## FeB-type titanium monosilicide, (001) face, 9.9 Å thick film
PBEsol results
mean distance to the closest neighbouring atom: 2.449 angstrom
slab thickness d between the centres of the outermost atoms: 9.115 angstrom
closest atom–atom distance: 2.367 angstrom

## AgAu2 (Immm), (010) surface, 6.1 Å film
PBEsol results
mean distance to the closest neighbouring atom: 2.846 angstrom
slab thickness d between the centres of the outermost atoms: 4.042 angstrom
closest atom–atom distance: 2.843 angstrom

## Al, (111) film, about 12 Å thick, with Sb for the outermost Al
PBE results
mean distance to the closest neighbouring atom: 2.855 angstrom
z_max − z_min of the atomic positions: 10.48 angstrom
nearest-neighbour distance from a substitution site to the rest of the slab: 3.297 angstrom

## SnSSe (I41md), (110) face, 5.3 Å thick film
PBEsol results
mean distance to the closest neighbouring atom: 2.514 angstrom
slab thickness d between the centres of the outermost atoms: 3.154 angstrom
closest atom–atom distance: 2.448 angstrom

## aluminum tantalate (P2/c), (001) face, 4.9 Å thick film
PBE results
mean distance to the closest neighbouring atom: 1.841 angstrom
slab thickness d between the centres of the outermost atoms: 4.074 angstrom
closest atom–atom distance: 1.823 angstrom

## ordered ZnSe0.2Te0.8 (R3m), (11-20) face, 6.4 Å thick film
r2SCAN results
mean distance to the closest neighbouring atom: 2.541 angstrom
slab thickness d between the centres of the outermost atoms: 4.699 angstrom
closest atom–atom distance: 2.385 angstrom

## indium nitride (F-43m), (110) face, 3.5 Å thick film
PBEsol results
mean distance to the closest neighbouring atom: 2.046 angstrom
slab thickness d between the centres of the outermost atoms: 1.822 angstrom
closest atom–atom distance: 2.046 angstrom

## MnP-type platinum silicide, (010) face, 5.5 Å thick film
PBE results
mean distance to the closest neighbouring atom: 2.403 angstrom
slab thickness d between the centres of the outermost atoms: 3.516 angstrom
closest atom–atom distance: 2.389 angstrom

## alpha-PdBi2 (C2/m), (010) face, 6.4 Å thick film
PBEsol results
mean distance to the closest neighbouring atom: 2.782 angstrom
slab thickness d between the centres of the outermost atoms: 5.313 angstrom
closest atom–atom distance: 2.764 angstrom

## α-aluminum fluoride (R-3c), (10-10) face, 5.7 Å thick film
PBEsol results
mean distance to the closest neighbouring atom: 1.707 angstrom
slab thickness d between the centres of the outermost atoms: 6.579 angstrom
closest atom–atom distance: 1.639 angstrom

## orthorhombic iron ditelluride, (010) face, 15.4 Å thick film
PBEsol results
mean distance to the closest neighbouring atom: 2.498 angstrom
slab thickness d between the centres of the outermost atoms: 14.45 angstrom
closest atom–atom distance: 2.446 angstrom

## YTe (P63/mmc), (11-20) surface, 8.5 Å film
PBE results
mean distance to the closest neighbouring atom: 3.022 angstrom
slab thickness d between the centres of the outermost atoms: 6.834 angstrom
closest atom–atom distance: 2.974 angstrom

## ZnCu6 (C2/m), (100) face, 5.1 Å thick film
PBEsol results
mean distance to the closest neighbouring atom: 2.477 angstrom
slab thickness d between the centres of the outermost atoms: 4.189 angstrom
closest atom–atom distance: 2.453 angstrom

## CaCdBr4 (C2/m), sheet, 2 layers
PBE+D3(BJ) results
mean distance to the closest neighbouring atom: 2.823 angstrom
z_max − z_min of the atomic positions: 9.562 angstrom
mean layer spacing: 6.341 angstrom

## h-BN-type magnesium oxide, (11-20) face, 5.2 Å thick film
PBEsol results
mean distance to the closest neighbouring atom: 1.981 angstrom
slab thickness d between the centres of the outermost atoms: 3.495 angstrom
closest atom–atom distance: 1.972 angstrom

## ordered BiBrCl0.5I1.5, nanosheet
PBE results
mean distance to the closest neighbouring atom: 2.922 angstrom
z_max − z_min of the atomic positions: 3.819 angstrom
cell parameter a: 7.590 angstrom
lattice parameter b: 13.00 angstrom
mean separation ⟨d⟩ between bromine and its 2 closest neighbors: 2.918 angstrom
mean separation ⟨d⟩ between chlorine and its 2 closest neighbors: 2.779 angstrom

## HfVS4 (P2/m), nanosheet, 1L
PBE+D3(BJ) results
mean distance to the closest neighbouring atom: 2.424 angstrom
z_max − z_min of the atomic positions: 2.985 angstrom
cell parameter a: 3.424 angstrom
lattice parameter b: 5.945 angstrom

## scandium oxide (R-3c), (10-11) face, 8.9 Å thick film
PBE results
mean distance to the closest neighbouring atom: 2.000 angstrom
slab thickness d between the centres of the outermost atoms: 8.258 angstrom
closest atom–atom distance: 1.930 angstrom

## LaLu (P-6m2), (11-20) face, 10.6 Å thick film
PBEsol results
mean distance to the closest neighbouring atom: 3.401 angstrom
slab thickness d between the centres of the outermost atoms: 9.095 angstrom
closest atom–atom distance: 3.374 angstrom

## tantalum nitride, thin (11-20)-oriented layer, thickness of about 10 Å, with substitution of the outermost Ta by W
PBE results
mean distance to the closest neighbouring atom: 2.162 angstrom
z_max − z_min of the atomic positions: 8.550 angstrom
nearest-neighbour distance from a substitution site to the rest of the slab: 2.044 angstrom

## B2 nickel monoaluminide, (110) face, 10.2 Å thick film
PBE results
mean distance to the closest neighbouring atom: 2.468 angstrom
slab thickness d between the centres of the outermost atoms: 8.335 angstrom
closest atom–atom distance: 2.422 angstrom

## corundum-type indium oxide (R-3c), (0001) face, 9.8 Å thick film
PBE results
mean distance to the closest neighbouring atom: 2.097 angstrom
slab thickness d between the centres of the outermost atoms: 7.567 angstrom
closest atom–atom distance: 2.004 angstrom

## vacancy-ordered double perovskite cesium hexabromoplatinate, (110) face, 7.8 Å thick film
r2SCAN results
mean distance to the closest neighbouring atom: 2.757 angstrom
slab thickness d between the centres of the outermost atoms: 7.167 angstrom
closest atom–atom distance: 2.480 angstrom

## BaSrZrTiO6 (I-4), (100) surface, 5.7 Å film
PBEsol results
mean distance to the closest neighbouring atom: 2.016 angstrom
slab thickness d between the centres of the outermost atoms: 4.819 angstrom
closest atom–atom distance: 1.764 angstrom